Simulation summary

LDA predicts that IrSn<sub>2</sub> (space group Fm-3m) has a B<sub>0</sub> of 137 GPa.
LDA gives TaNbCo6 (space group P4/mmm) (-2% uniaxial strain along [100]) a volume per atom of 11.2 A^3/atom.